{"formula": "niobium pentaiodide", "sg": "P21/c, #14", "xc": "r2SCAN+D3(BJ)+SOC", "remark": "doubtful: it includes the strain energy of another functional's geometry", "formation energy [eV/atom]": -0.8, "expt.": "NbI5 (phase not stated): formation enthalpy = -0.468 eV/atom (298 K)"}
{"formula": "La6SbBi2As3", "sg": "C2, #5", "xc": "GGA-PBEsol", "formation energy [eV/atom]": -1.3}
{"formula": "SnPb3SSe3", "sg": "Cm, #8", "xc": "r²SCAN", "formation energy [eV/atom]": -0.6}
{"formula": "hexagonal palladium silicide", "xc": "DFT-LDA", "formation energy [eV/atom]": -0.8, "expt.": "formation enthalpy = -240 kJ/mol (298 K)"}